Calculated properties

Task: estimate the DFT-r2SCAN result for a (001) film of SrCuSn2 (about 9 Å thick, with Ge for the outermost Sn).
Answer: density of states within about 0.2 eV of the Fermi energy 0.434 states/eV per atom

Task: estimate the DFT-PBEsol result for Pb2RuBiO6 (space group P21/c) (remark: not the ground state).
Answer: longitudinal wave speed c_L in a polycrystal 4.136 km s⁻¹, transverse elastic wave velocity in the polycrystal 1.954 km s⁻¹ and Θ_D (elastic) 270.1 K

Task: estimate the DFT-PBEsol result for the tetragonal HfZrCSi (1 1 0) surface (space group P4/mmm) (7.5-Å-thick slab).
Answer: density of states within about 0.2 eV of the Fermi energy 0.272 states/eV per atom

Task: estimate the DFT-HSE06 result for molybdenum on the cobalt site (MoCo) in C15 TiCo2 (space group Fd-3m) (1 in every 16 substituted).
Answer: substitution energy -0.6 eV

Q: What does rev-vdW-DF2 give for a two-dimensional crystal of rhombohedral InSbGeTe4 (space group R3m) (layer number N = 1)?
A: The calculated bandgap is 0.4 eV.

Q: What does DFT-r2SCAN give for the tetragonal PdAuSn (1 1 0) surface (space group I4mm) (12.5-Å-thick slab)?
A: The mean nearest-neighbor separation is 2.782 Å, the separation of the film's two opposite outermost atomic planes is 10.37 Å and the shortest interatomic distance d_min is 2.726 Å.

Q: What does DFT-r2SCAN give for the orthorhombic Ba2IrO3 (0 1 0) surface (space group Immm) (6.0-Å-thick slab)?
A: The surface energy γ is 1.3 J/m2.

Q: What does BEEF-vdW give for titanium on the zirconium site (TiZr) in trigonal Sc2ZrN3 (space group P-3m1) (1 in every 4 substituted)?
A: The density of states within about 0.4 eV of the Fermi energy is 0.211 states/eV per atom.

Q: What does DFT-HSE06 give for trigonal TlNiGaF6 (space group P312)?
A: The heat of formation is -2.5 eV atom⁻¹.

Q: What does DFT-PBEsol give for tin on the ruthenium site (SnRu) in hexagonal Ba3ZrRu2O9 (space group P6_3/mmc) (1 in every 4 substituted)?
A: The density of states within about 0.4 eV of the Fermi energy is 0.436 states/eV per atom.

Task: estimate the DFT-HSE06 result for tantalum on the manganese site (TaMn) in L10 manganese aluminum (1 in every 16 substituted) (remark: doubtful).
Answer: total magnetic moment per cell 56.64 Bohr magnetons

Q: What does DFT-r2SCAN give for the monoclinic Li2HgHF6 (1 0 0) surface (space group C2/m) (5.6-Å-thick slab)?
A: The density of states within about 0.2 eV of the Fermi energy is 0.396 states/eV per atom.

Task: estimate the MS-B86bl result for zirconium on the platinum site (ZrPt) in trigonal Sn3PtS3Se5 (space group P3m1) (1 in every 4 substituted) (remark: doubtful: it includes the strain energy of another functional's geometry).
Answer: substitution energy -2.8 eV

Task: estimate the PBEsol+D3 result for a neutral selenium interstitial (Se_i) in monoclinic SbSe (space group C2/m) (antimony-rich, 36 atoms/cell) (remark: doubtful: it includes the strain energy of another functional's geometry).
Answer: defect formation energy 0.2 eV

Q: What does DFT-PBEsol give for a neutral N interstitial in Y2Nb2C3 (space group P-1) (35-atom cell)?
A: The density of states within about 0.4 eV of the Fermi energy is 0.430 states/eV per atom.

Q: What does TM give for iron on the phosphorus site (FeP) in orthorhombic Mg2PN3 (space group Cmc2_1) (1 in every 6 substituted)?
A: The total magnetic moment per cell is 3 Bohr magnetons and the largest local magnetic moment (spin contribution) is 2.168 Bohr magnetons.

Task: estimate the PET-MAD-S 1.6 (machine-learned potential) result for a neutral tantalum antisite on the niobium site (TaNb) in tetragonal ordered Ta0.5Nb0.5Mo3 (space group P4/mmm) (relative to the pure elements, supercell of 32 atoms).
Answer: defect formation energy -0.2 eV

Q: What does DFT-PBEsol give for the (1 0 0) surface of monoclinic IrSi (iridium monosilicide) (space group P2_1/c) (8.4-Å-thick slab)?
A: The density of states within about 0.2 eV of the Fermi energy is 0.463 states/eV per atom.

Q: What does DFT-r2SCAN give for arsenic on the germanium site (AsGe) (5-fold site) in orthorhombic ThIr2Ge2 (space group Cmme) (1 in every 12 substituted)?
A: The a is 6.006 Å, the b-axis lattice constant is 6.012 Å, the unit cell dimension c is 10.15 Å, the average nearest-neighbor distance at the 5-coordinate dopant site is 2.495 Å and the relative variation of the volume per atom is -0.135 %.

Q: What does DFT-r2SCAN give for O substituting for N in K3N (space group P63/mcm) (1 in 6)?
A: The substitution energy is -5.2 eV.

Task: estimate the HISS+SOC result for a neutral vacant sulfur site (VS) in rhombohedral HfZrCS (space group R3m) (28-atom supercell).
Answer: density of states within about 0.4 eV of the Fermi energy 0.165 states/eV per atom

Task: estimate the DFT-HSE06 result for gallium on the nickel site (GaNi) in rhombohedral Ni3Pb2S2 (space group R-3m) (1 in every 12 substituted).
Answer: calculated energy gap between occupied and unoccupied states 0.000 eV

Q: What does DFT-HSE06 give for rhenium on the molybdenum site (ReMo) in tetragonal NbMo2Pt (space group P4_2/mmc) (1 in every 16 substituted)?
A: The density of states within about 0.4 eV of the Fermi energy is 0.832 states/eV per atom.

Q: What does DFT-r2SCAN give for a (101) thin film of Rh5Zn (approx. thickness: 10 Å, orientation: {331} (parent cubic basis))?
A: The workfunction is 4.6 eV.